DFT results

1. wurtzite aluminum nitride (P63mc, no. 186), N-site vacancy neighboring substitutional Mg on the Al site, charge +1, spin 1/2, about Cs symmetry, nucleus: Al with 3 N at 1.83 to 1.85 Å, with the most spin, mean of 2 alike: DD-PBE0 on HSE06 geometries (remark: the isotropic part lacks core polarization) ²⁷Al isotropic hyperfine coupling constant 58.8 MHz, axial part b of the aluminum-27 hyperfine interaction (A∥ = A_iso + 2b) 13.5 MHz
2. alpha-aluminum oxide, native O interstitial neighboring substitutional Si on the Al site, charge 0, spin 1/2, about C1 symmetry, nucleus: Al with 6 O at 1.83 to 2.03 Å, 1.85 Å from the atom with the most spin: PBEsol on HSE06 geometries (remark: this charge is never the stable one; the isotropic part lacks core polarization) ²⁷Al isotropic hyperfine coupling constant -13.3 MHz, axial part b of the aluminum-27 hyperfine interaction (A∥ = A_iso + 2b) 0.78 MHz